Computed values

r²SCAN gives a Zn atom (bonded to 4 O; 3.12 Å from the defect) at an O vacancy (charge +2; the missing O was bonded to 1 In, 1 Ga and 1 Zn; nearest metals Ga at 1.7 Å, Zn at 2.4 Å, In at 2.9 Å, Zn at 3.1 Å and In at 3.6 Å) in a-InGaZnO4 cooled at a rate of 270 × 10¹² K/s (remark: such values missed their lab check; a learned potential made the glass; the structure isn't a minimum in HSE06) a ⁶⁷Zn C_Q of 20.5 MHz and an EFG asymmetry parameter η of 0.36.
r²SCAN gives a Zn atom (bonded to 4 O at 1.91 to 2.01 Å) in amorphous mixed oxide of indium, gallium and zinc in the atomic proportions 1:3:6 (quenched, defect-free, sample ID 4) (remark: such values missed their lab check; a learned potential made the glass) a ⁶⁷Zn C_Q of -18.7 MHz and an EFG asymmetry parameter η of 0.38.
LAK on r2SCAN geometries predicts that a Zn atom (bonded to 4 O at 1.92 to 2.11 Å) (the higher in coupling of 2 such) in non-crystalline In-Zn oxide of metal composition In:Zn = 1:2 (quenched, defect-free, sample ID 1) (remark: such values missed their lab check; a learned potential made the glass) has a ⁶⁷Zn C_Q of 17.8 MHz.
r²SCAN gives a Zn atom (bonded to 4 O; 3.35 Å from the defect) at an O vacancy (charge +2; the missing O was bonded to 3 In; nearest metals In at 2.3 Å, In at 2.5 Å, In at 3.0 Å, In at 3.2 Å and In at 3.3 Å) in amorphous mixed oxide of indium, gallium and zinc in the atomic proportions 5:1:6 (remark: such values missed their lab check; a learned potential made the glass; includes a lasting rearrangement of the glass) a ⁶⁷Zn C_Q of 19.9 MHz and an EFG asymmetry parameter η of 0.53.
LAK on r2SCAN geometries gives a Zn atom (neighbours O at 1.87, 1.89 and 1.90 Å; nearest metal Zn at 2.70 Å; 2.41 Å from the defect) at an O vacancy (charge +2; the missing O was bonded to 1 In, 1 Ga and 2 Zn; nearest metals Zn at 2.4 Å, In at 2.4 Å, Zn at 2.6 Å, Ga at 2.8 Å and Ga at 3.6 Å) in amorphous mixed oxide of indium, gallium and zinc in the atomic proportions 1:1:2 (remark: such values missed their lab check; a learned potential made the glass; includes a lasting rearrangement of the glass) a ⁶⁷Zn C_Q of 53.1 MHz and an EFG asymmetry parameter η of 0.25.
HSE06 on r2SCAN geometries predicts that a Zn atom (bonded to 4 O at 1.93 to 1.98 Å) in non-crystalline Ga-Zn oxide of metal composition Ga:Zn = 1:1 (quenched, defect-free, sample ID 2) (remark: such values missed their lab check; a learned potential made the glass) has a ⁶⁷Zn C_Q of -7.2 MHz.
HSE06 on r2SCAN geometries predicts that a Zn atom (bonded to 4 O at 1.96 to 2.06 Å) in amorphous mixed oxide of indium, gallium and zinc in the atomic proportions 1:1:4 (quenched, defect-free, sample ID 4) (remark: such values missed their lab check; a learned potential made the glass) has a ⁶⁷Zn C_Q of 23.4 MHz.
HSE06 on r2SCAN geometries gives a Zn atom (bonded to 5 O; 2.59 Å from the defect) at an O vacancy (charge +2; the missing O was bonded to 4 Zn; nearest metals Zn at 2.2 Å, Zn at 2.6 Å, Zn at 3.0 Å, Ga at 3.1 Å and Zn at 3.2 Å) in amorphous Ga-Zn oxide (Ga:Zn = 1:2) (remark: such values missed their lab check; a learned potential made the glass) a ⁶⁷Zn C_Q of 23.5 MHz.